Computed values

Task: estimate the r2SCAN+D3(BJ) result for Cd2HgZnTe4 [P3m1].
Answer: m$_{e}$* 0.06 m₀